crystal; symmetry; system; theory; mean outward shift of the defect site's first shell of neighbours [Å]; largest shift of a host atom [Å]
MgCdZn4O6; P3; neutral Zn vacancy (site 2 of 2), 36-atom cell; r²SCAN; 0.152; 0.205
Y6BS5; C2/m; neutral S vacancy (site 2 of 3), 36-atom cell; r²SCAN; -0.001; 0.023
Zr5Si4; P63/mcm; neutral zirconium vacancy (V_{Zr}) (7-fold site), 36-site supercell; r²SCAN; -0.049; 0.356
half-Heusler HoPdBi; -; neutral palladium vacancy (V_{Pd}), 24-site supercell; GGA-PBEsol; -0.063; 0.149
WSSe; Pnnm; neutral selenium-on-tungsten antisite defect (Se_{W}), 24-site supercell; r2SCAN+D3(BJ); 0.081; 0.165
antiperovskite Co3PdN; -; neutral cobalt-on-palladium antisite defect (Co_{Pd}), 35-site supercell; r²SCAN; -0.068; 0.070
Ti2Cu3Al; P63/mmc; neutral aluminum-on-titanium antisite defect (Al_{Ti}), 36-site supercell; r²SCAN; 0.001; 0.065
UWB4; Cmmm; neutral uranium-on-tungsten antisite defect (U_{W}), 24-site supercell; GGA-PBEsol; 0.093; 0.211
B3P2As; P3m1; neutral arsenic vacancy (V_{As}), 24-site supercell; GGA-PBEsol; 0.132; 0.132
V2ZnN; R-3m; neutral zinc vacancy (Vac_{Zn}), 28-site supercell; r²SCAN; -0.019; 0.031
Mg9AgIn2; P4/mmm; neutral silver-on-indium antisite defect (Ag_{In}), 48-site supercell; r²SCAN; -0.054; 0.064
PtNi3Zn4; Pmmm; neutral nickel vacancy (V_{Ni}) (next to 2 Ni, 2 Pt and 8 Zn), 32-site supercell; r²SCAN; -0.011; 0.062
YNi4Cu8; C2/m; neutral nickel-on-copper antisite defect (Ni_{Cu}) (14-fold site), 26-site supercell; r²SCAN; -0.013; 0.029
AuNiBi2; P-3m1; neutral gold-on-nickel antisite defect (Au_{Ni}), 36-site supercell; r²SCAN; 0.124; 0.141
La2Ir4GaSi3; P-4m2; neutral gallium-on-silicon antisite defect (Ga_{Si}) (5-fold site), 30-site supercell; r²SCAN; 0.075; 0.200
Sc2In2AlN5; R-3m; neutral In vacancy, 40-atom cell; r²SCAN; 0.108; 0.119
Ca2Co4Ge3P; P4mm; neutral germanium-on-phosphorus antisite defect (Ge_{P}), 40-site supercell; r²SCAN; 0.088; 0.088
Ge6S3SeTe2; Pm; neutral selenium vacancy (V_{Se}), 48-site supercell; GGA-PBEsol; -0.269; 1.323
MoCo2Ni; I4/mmm; neutral Ni vacancy, 32-atom cell; r²SCAN; -0.031; 0.069
CaNb3O8; Cm; neutral niobium vacancy (V_{Nb}) (site 2 of 3), 36-site supercell; GGA-PBEsol; 0.262; 0.824
In4NP3; Pmm2; neutral phosphorus-on-nitrogen antisite defect (P_{N}), 32-site supercell; r²SCAN; 0.294; 0.321
TiRuNiAl; F-43m; neutral aluminum-on-nickel antisite defect (Al_{Ni}), 32-site supercell; r²SCAN; 0.056; 0.058
Sn4GeSi3; R3m; neutral silicon vacancy (V_{Si}) (next to 3 Si and 1 Sn), 32-site supercell; GGA-PBEsol; -0.474; 2.006
K3OBr; P4/mbm; neutral bromine vacancy (V_{Br}), 30-site supercell; r²SCAN; 0.040; 0.106